Calculated properties

- InKAs (C2/m, monoclinic): DFT-LDA (remark: doubtful: the gap is so narrow that the bands may be inverted) conduction-band effective mass 0.14 m0